Simulation summary

r2SCAN+rVV10 gives one H2O molecule on free-standing nanoporous graphene (one C6 ring removed, 6 edge atoms each passivated by one H) (at the TS for diffusion through the layer) a center-of-mass distance from the midplane of the sheet of 0.00 Å, an in-plane separation between the molecular center of mass (COM) and the center of the defect of 0.04 Å, an acute angle between the line from the molecule's O to the mean of its H and the sheet's normal of 88 degrees, a QTAIM charge of the molecule of 0.01 e, a d_min(O_mol–H_sheet) of 1.87 Å and a shortest distance from the molecule's H to the sheet's H of 1.73 Å.